DFT results

formula; space group; case; method; remark; ⁹³Nb Fermi contact hyperfine coupling a_iso [MHz]
monoclinic ZrO2; P21/c; Nb on Zr's site next to interstitial H, charge +1, spin 1/2, about C1 symmetry, nucleus: Nb with 7 O at 2.05 to 2.21 Å and 1 H at 2.34 Å, part of the defect and with the most spin; DD-PBE0 on HSE06 geometries; "transition-metal guests' couplings missed their lab check; much of the isotropic part may be the PAW potential's error; the PAW potential put a test molecule's isotropic part far off; the orbital term is left out, and may be large"; -244